{"compound": "HgBe3Se4", "space_group": "P-43m", "method": "HSE06", "crystal density [g/cm^3]": 5.682, "⟨dNN⟩ [Å]": 2.317, "lattice parameter a [Å]": 5.416, "average distance from the Be site to its 4 nearest neighbors [Å]": 2.281}
{"compound": "NiSn4", "space_group": "Fmmm", "method": "PBEsol", "crystal density [g/cm^3]": 7.629, "⟨dNN⟩ [Å]": 2.685, "lattice parameter a [Å]": 6.135, "cell length b [Å]": 6.209, "unit-cell parameter c [Å]": 12.19, "average distance from the Ni site to its 8 nearest neighbors [Å]": 2.685}
{"compound": "ScAgS2", "space_group": "P3m1", "method": "r2SCAN", "crystal density [g/cm^3]": 4.314, "⟨dNN⟩ [Å]": 2.511, "lattice parameter a [Å]": 3.779, "unit-cell parameter c [Å]": 6.752, "average distance from the Ag site to its 4 nearest neighbors [Å]": 2.601}
{"compound": "ordered GeS0.25Se0.75", "space_group": "R-3m", "method": "PBEsol", "crystal density [g/cm^3]": 5.569, "⟨dNN⟩ [Å]": 2.743, "lattice parameter a [Å]": 3.895, "unit-cell parameter c [Å]": 38.10, "average distance from the Ge site to its 6 nearest neighbors [Å]": 2.753}
{"compound": "Rh4TiAl5", "space_group": "P4/mmm", "method": "r2SCAN", "crystal density [g/cm^3]": 7.154, "⟨dNN⟩ [Å]": 2.593, "lattice parameter a [Å]": 2.956, "unit-cell parameter c [Å]": 15.79, "average distance from the Ti site to its 8 nearest neighbors [Å]": 2.812}
{"compound": "PSI", "space_group": "C2/m", "method": "r2SCAN+D3(BJ)", "crystal density [g/cm^3]": 4.047, "⟨dNN⟩ [Å]": 2.365, "lattice parameter a [Å]": 12.86, "cell length b [Å]": 3.739, "unit-cell parameter c [Å]": 8.536, "β (conventional cell) [°]": 130.6}
{"compound": "Ti5S2Se6Te2", "space_group": "P3m1", "method": "rVV10", "crystal density [g/cm^3]": 4.952, "⟨dNN⟩ [Å]": 2.573, "lattice parameter a [Å]": 3.592, "unit-cell parameter c [Å]": 30.99, "mean distance between the Ti site and its first-shell neighbors [Å]": 2.576}
{"compound": "Na2BaSiS4", "space_group": "I-42m", "method": "r2SCAN", "crystal density [g/cm^3]": 2.863, "⟨dNN⟩ [Å]": 2.423, "lattice parameter a [Å]": 7.064, "unit-cell parameter c [Å]": 7.895, "mean distance between the S site and its first-shell neighbors [Å]": 2.137}